DFT results

RPBE//r2SCAN+rVV10 gives the removal of one surface atom as WO2Cl2(g) on initially clean monoclinic WO3(001) with 3.7 O per nm² each replaced by 2 Cl (lateral cell area of 1.08 nm²) (remark: not checked against measurements; an upper bound) a removal energy (at the easiest site found, with any ligands taken from the surface) of 0.55 eV. r2SCAN+rVV10 predicts that the removal of one surface atom as SiI4(g) on I/Si(111), coverage 7.8 I nm⁻², adsorbed on the clean 2×2 adatom/rest-atom reconstruction (lateral cell area of 1.53 nm²) (remark: not checked against measurements; a rebuilt layer, which a real surface needn't reach; an upper bound) has a removal energy (at the easiest site found, with any ligands taken from the surface) of 2.86 eV. HSE06//r2SCAN+rVV10 gives the removal of one surface atom as LaBr3(g) on rearranged form of hydroxylated hexagonal La2O3(0001), with OH, after replacing 5.0 OH per nm² by Br (1.20 nm² cell) (remark: not checked against measurements; a rebuilt layer, which a real surface needn't reach; an upper bound) a removal energy (at the easiest site found, with any ligands taken from the surface) of 5.10 eV. rev-vdW-DF2//r2SCAN+rVV10 predicts that the removal of one surface atom as H2O(g) on initially bare Cu2O(111) surface at HBr coverage of 4.8 nm⁻² (lateral cell area of 1.24 nm²) (remark: not checked against measurements; a rebuilt layer, which a real surface needn't reach; an upper bound) has a removal energy (at the easiest site found, with any ligands taken from the surface) of 0.64 eV. r2SCAN+rVV10 predicts that the removal of one surface atom as Rh(g) on O-adsorbed Rh(111) (θ = 5.4 O/nm², initially adsorbate-free surface) (lateral cell area of 0.75 nm²) (remark: not checked against measurements; an upper bound; r2SCAN+rVV10's magnetism here may be an artefact) has a removal energy (at the easiest site found, with any ligands taken from the surface) of 7.05 eV. r2SCAN+rVV10 predicts that the removal of one surface atom as H2O(g) on HCl-covered rutile GeO2(110) (2.8 HCl/nm², initially bare) (lateral cell area of 1.07 nm²) (remark: not checked against measurements; an upper bound; sensitive to the slab's thickness) has a removal energy (at the easiest site found, with any ligands taken from the surface) of 3.52 eV. RPBE//r2SCAN+rVV10 gives the removal of one surface atom as NbF5(g) on F-adsorbed Nb(110) (θ = 9.8 F/nm², initially adsorbate-free surface) (lateral cell area of 0.92 nm²) (remark: not checked against measurements; an upper bound) a removal energy (at the easiest site found, with any ligands taken from the surface) of 5.22 eV. r2SCAN+rVV10 predicts that the removal of one surface atom as ZrF4(g) on initially bare ZrN(100), after replacing 4.8 N per nm² by 3 F each (lateral cell area of 0.84 nm²) (remark: not checked against measurements; a rebuilt layer, which a real surface needn't reach; an upper bound; its electronic state is in doubt) has a removal energy (at the easiest site found, with any ligands taken from the surface) of 3.08 eV. r2SCAN+rVV10 gives the removal of one surface atom as GeBr2(g) on partially Br-substituted Ge(110):H (one H per top Ge atom, 4.4 H nm⁻² exchanged for Br) (lateral cell area of 1.36 nm²) (remark: not checked against measurements; an upper bound) a removal energy (at the easiest site found, with any ligands taken from the surface) of 3.61 eV. RPBE//r2SCAN+rVV10 predicts that the removal of one surface atom as MoBr3(g) on Br-adsorbed Mo(211) (θ = 12.4 Br/nm², initially adsorbate-free surface) (lateral cell area of 0.97 nm²) (remark: not checked against measurements; a rebuilt layer, which a real surface needn't reach; an upper bound; r2SCAN+rVV10's magnetism here may be an artefact) has a removal energy (at the easiest site found, with any ligands taken from the surface) of -0.10 eV. rev-vdW-DF2//r2SCAN+rVV10 gives the removal of one surface atom as Ru(g) on N-adsorbed Ru(10-10) (θ = 6.5 N/nm², initially adsorbate-free surface) (lateral cell area of 0.92 nm²) (remark: not checked against measurements; an upper bound; its electronic state is in doubt; r2SCAN+rVV10's magnetism here may be an artefact) a removal energy (at the easiest site found, with any ligands taken from the surface) of 8.25 eV. rev-vdW-DF2//r2SCAN+rVV10 gives the removal of one surface atom as PdF2(g) on initially bare Pd(111), after adsorbing 5.1 F per nm² (0.79 nm² cell) (remark: not checked against measurements; an upper bound; its electronic state is in doubt; r2SCAN+rVV10's magnetism here may be an artefact) a removal energy (at the easiest site found, with any ligands taken from the surface) of 3.93 eV. HSE06//r2SCAN+rVV10 predicts that the removal of one surface atom as TiF4(g) on fluorinated anatase TiO2 (001) surface (4.7 terminal F/nm²) with 6.2 HF/nm² adsorbed (lateral cell area of 1.28 nm²) (remark: not checked against measurements; a rebuilt layer, which a real surface needn't reach; an upper bound) has a removal energy (at the easiest site found, with any ligands taken from the surface) of 1.76 eV. RPBE//r2SCAN+rVV10 gives the removal of one surface atom as H2O(g) on bare m-ZrO2(001) + 2.8 HF(ads)/nm² in a rearranged geometry (lateral cell area of 1.07 nm²) (remark: not checked against measurements; a rebuilt layer, which a real surface needn't reach; an upper bound) a removal energy (at the easiest site found, with any ligands taken from the surface) of 1.13 eV. RPBE//r2SCAN+rVV10 predicts that the removal of one surface atom as Co(g) on H-adsorbed Co(0001) (θ = 9.5 H/nm², initially adsorbate-free surface) (lateral cell area of 0.63 nm²) (remark: not checked against measurements; an upper bound) has a removal energy (at the easiest site found, with any ligands taken from the surface) of 5.70 eV. RPBE//r2SCAN+rVV10 predicts that the removal of one surface atom as GaF3(g) on GaN(0001) after 5.7 HF per nm² adsorb on a surface having three Ga–NH2 and one Ga–NH3 per four top-layer Ga atoms (lateral cell area of 1.05 nm²) (remark: not checked against measurements; an upper bound; the polar slab has an unscreened field) has a removal energy (at the easiest site found, with any ligands taken from the surface) of 4.65 eV.